Compound; Symmetry; System; Functional; Remark; Specific surface energy [J/m²]
Li₂EuSiS₄(001) surface; I4̄2m; -; DFT-r2SCAN; -; 0.61
ordered Hf₀.₅Zr₀.₅TiAs(114) surface; I4mm; -; DFT-r2SCAN; -; 1.93
calcium gallium tin oxide (Ca₃Ga₃Sn₂O₁₂); Ia3̄d; (211) slab; DFT-r2SCAN; -; 1.26
Rb₄TeO₅(101) surface; I4; -; DFT-r2SCAN; perhaps lowered by a distortion; 0.34
titanium tantalum carbide (Ti₃Ta₂C₄); P3̄m1; (011̄3) slab; DFT-r2SCAN; -; 2.10
SbSe₂(001) surface; C2/m; -; r2SCAN+rVV10; -; 0.21
As₂TeSe₂(0001) surface; R3m; -; r2SCAN+rVV10; -; 0.20
La₃Cu₄As₄O₂(103) surface; I4/mmm; -; DFT-r2SCAN; -; 0.91
Sc3MgRu4; Im-3m; (321) surface; DFT-r2SCAN; -; 1.79
Ti2AlSi3; Amm2; (113) surface; DFT-r2SCAN; -; 1.72
AuBi3; R-3m; (10-14) surface; r2SCAN+rVV10; -; 0.49
Co₁₉Si₈B₄(021) surface; C2; -; DFT-r2SCAN; -; 2.38
magnesium rhodium germanide (Mg₅Rh₆Ge); Immm; (123) slab; DFT-r2SCAN; -; 1.74
scandium zirconium nitride (Sc₃ZrN₃); C2/m; (312̄) slab; DFT-r2SCAN; -; 1.38
iron aluminum silicide (Fe₄Al₃Si); I4/mmm; (001) slab; DFT-r2SCAN; -; 2.20
ZnSiAsP; I212121; (101) surface; r2SCAN+rVV10; -; 1.10
InSn2I5; I4/mcm; (112) surface; r2SCAN+rVV10; -; 0.22
CsCl-type MgPd(111) surface; -; -; DFT-r2SCAN; -; 1.41
LaCoNi₄ intermetallic; Cmmm; (221) slab; DFT-r2SCAN; -; 1.79
BiNiO(AsO4); P-1; (001) surface; DFT-r2SCAN; -; 0.70
zincospiroffite (Zn₂Te₃O₈); -; (110) slab; DFT-r2SCAN; -; 0.40
yttrium gold oxide (Y₃AuO); Pnma; (121) slab; r2SCAN+rVV10; -; 1.47
chalcopyrite AgInSe2; I-42d; (211) surface; r2SCAN+rVV10; -; 0.56
SnSe₂ (tin(IV) selenide); Fdd2; (131) slab; DFT-r2SCAN; perhaps lowered by a distortion; 0.23